DFT results

Compound & Symmetry & Functional & Result \\
\hline
PdC4N2H6Br2 & P21/c & r2SCAN+rVV10 & bulk modulus 12 GPa \\
KTl(SH)$_{2}$ & I4/m & r2SCAN meta-GGA & m*$_{DOS}$ (electrons) 0.32 mₑ; conduction-band effective DOS at 300 K 4.5e+18 per cm³; gap to the next-higher conduction band 0.75 eV; hole effective mass 0.84 mₑ; density-of-states mass m$_{d}$* for holes 1.0 mₑ; effective DOS N$_{v}$ (T = 300 K) 2.5e+19 per cm³ \\
La3NiFeS7 & P63 & r2SCAN meta-GGA & average QTAIM charge of La 1.95 e; average QTAIM charge of Ni 0.83 e; average QTAIM charge of Fe 1.22 e; average QTAIM charge of S -1.13 e \\
CoNi$_{12}$Al$_{3}$ & P4/mmm & r2SCAN meta-GGA & Co 3d orbital occupancy per atom 7.7; occupied Co 3d band center relative to the Fermi level -3.02 eV; Ni 3d orbital occupancy per atom 8.8; occupied Ni 3d band center relative to the Fermi level -2.19 eV; Al 3p orbital occupancy per atom 2.4; occupied Al 3p band center relative to the Fermi level -4.40 eV \\